## a-InGaZnO₄ obtained at a quenching rate of 270 K ps⁻¹, Zn atom (bonded to 4 O; to 5 O without the defect; 2.42 Å from the defect) at an O vacancy (charge +2; the missing O was bonded to 1 In, 2 Ga and 1 Zn; nearest metals Ga at 2.1 Å, In at 2.2 Å, Ga at 2.3 Å, Zn at 2.4 Å and Ga at 3.6 Å)
r²SCAN results
remark: not checked against measurements; a learned potential made the glass; without the cell's charged background, about 0.2 eV higher per unit of positive charge; with the core hole its sign may differ
initial-state ΔBE(Zn 1s) vs. the Zn mean in the defect-free film: 0.36 eV
ΔEB(Zn 1s, initial state) with respect to the same site in the defect-free cell: 0.57 eV